compound  case  method  remark  core-level Ru 3d5/2 binding energy (from the Fermi level, calibrated to one measured line) [eV]  core-level Ru 3d5/2 binding-energy shift (relative to the substrate's own line) [eV]  initial-state part of the Ru 3d5/2 shift (relative to the substrate's own line) [eV]  final-state (screening) part of the Ru 3d5/2 shift (relative to the substrate's own line) [eV]
clean Ru(0001)  surface Ru atom (bonded to 9 Ru, and to Ni of the adsorbate; level with the adsorbate-free surface's top heavy atom; one of 2 alike) beside intact adsorbed NiCp2, coverage 0.99 per nm²  r2SCAN ΔSCF on r2SCAN+rVV10 geometries  its lab check passed, but had no case like this; partly dissociated, with a bond stretched by over 18%  279.69  -0.30  -0.22  -0.08